Formula; Symmetry; Case; Theory; Remark; Result
reaction Cu(dmap)2* → Cu(dmap)* + dmap* on Al-terminated θ-CuAl2(001) precovered with 2.7 C2H5 per nm²; -; 1.83 nm² cell, dmap: 1-dimethylamino-2-propoxide; RPBE//rev-vdW-DF2; "the saddle has no imaginary mode on a rigid slab; the surface itself rearranges; the clean surface's value is doubtful"; ETS(covered) − ETS(clean), both relative to the gas phase 1.04 eV
initially adsorbate-free p(2×2) buckled-dimer Si0.5Ge0.5(100), bearing 8.2 adsorbed Br atoms per nm²; -; 1.23 nm² surface cell; r2SCAN+rVV10; "a rebuilt layer, which a real surface needn't reach; one random arrangement of the alloy; this method missed its lab check on level shifts"; vacuum level shift relative to the unmodified surface, referenced to the electrostatic potential deep in the slab 0.26 eV
C; Fd-3m; Al on C's site next to S on C's site, charge 0, spin 1/2, about Cs symmetry, nucleus: Al with 6 C at 1.74 to 2.33 Å and 1 S at 2.01 Å, part of the defect, 2.01 Å from the atom with the most spin; DD-PBE0 on HSE06 geometries; the isotropic part lacks core polarization; "²⁷Al isotropic hyperfine coupling constant 3.51 MHz; b(²⁷Al) = (A∥ − A_iso)/2 -0.34 MHz"
amorphous In-Ga-Zn oxide (In:Ga:Zn = 3:1:2); -; metal with a share of the trapped electrons at an O vacancy (charge 0); HSE06 on r2SCAN geometries; "such values missed their lab check, which had only other elements; a learned potential made the glass; some sites may ionize in a larger cell; some sites include a lasting rearrangement of the glass"; "31-site mean of the magnitude of C_Q = eQV_zz/h for In-115 where the atom in question is In 247 MHz; smallest absolute ¹¹⁵In quadrupole coupling constant C_Q among 31 sites where the atom is In 104 MHz; unsigned quadrupolar coupling C_Q of the ¹¹⁵In nucleus, greatest value among 31 sites where the species is In 593 MHz; variability (1 SD) in the magnitude of the ¹¹⁵In QCC (C_Q) across 31 In-occupied sites 111 MHz; ¹¹⁵In NMR quadrupolar coupling magnitude abs(C_Q), averaged over the 6 sites with 3 In–O bonds each 330 MHz; ¹¹⁵In NMR quadrupolar coupling magnitude abs(C_Q), averaged over the 14 sites with 4 In–O bonds each 251 MHz"
Hf; P63/mmc; Ge on Hf's site; r2SCAN; not checked against measurements; E_sol(Ge) vs. bulk Ge -0.64 eV
hexagonal Ti (titanium); P63/mmc, #194; substitutional scandium dopant; optB86b-vdW on r2SCAN geometries; not checked against measurements; E_sol(Sc) vs. bulk Sc 0.23 eV
GaN (gallium mononitride); -; manganese substituting for gallium next to sulfur substituting for nitrogen, charge 0, spin 5/2, about Cs symmetry, nucleus: Ga with 4 N at 1.91 to 1.96 Å, 3.02 Å from the atom with the most spin, mean of 2 alike; HSE06; the isotropic part lacks core polarization; "isotropic hyperfine parameter a(⁶⁹Ga) 6.42 MHz; axial hyperfine coupling constant b of ⁶⁹Ga (with A∥ = a + 2b) 0.61 MHz"
substrate-free Hf0.5Zr0.5O2 film with a thickness of 6 cation layers, cut parallel to the (001) plane of the polar Pca21 crystal; -; polarization parallel to c, Hf and Zr on alternate planes, 1×2 cell, 2 × (OH⁻ added at the polarization's positive face, H⁺ added at its negative face), 2 Sc substituting Hf and 1 O vacancy per 53 Å² cell, dopants in the outermost cation layer at the polarization's positive face; r2SCAN+rVV10; "not checked against measurements; includes a lasting rearrangement of the host"; "average effective coordination number (ECN) of scandium atoms 4.8; average length of the bonds formed by scandium 2.067 Å; mean Sc Bader charge 2.09 e; Sc–Sc nearest-neighbour separation 3.63 Å; minimum distance between Sc and the oxygen vacancy 2.26 Å; average bond vector change in regions remote from the dopants 0.01 Å"